Simulation summary

Q: What does DFT-PBEsol give for a 4-atom Nb cluster on bare GaN(10-10) (lowest form found, unreacted with the surface) (remark: the same calculation in r2SCAN+rVV10 missed its lab check; rests on an intact structure that is metastable against reacting with the surface; the flat form isn't level)?
A: The fragmentation energy into adsorbed clusters of 2 and 2 atoms is 1.91 eV.

Task: estimate the rev-vdW-DF2 result for 4-atom Cu cluster on clean Ge(100), p(2×2) asymmetric-dimer reconstruction (lowest form found, unreacted with the surface) (remark: the same calculation in r2SCAN+rVV10 missed its lab check; may include a change of the surface itself; an atom lies within the surface; includes a change of depth between the clusters; a cluster reacted with the surface in this method).
Answer: fragmentation energy into adsorbed clusters of 2 and 2 atoms -0.17 eV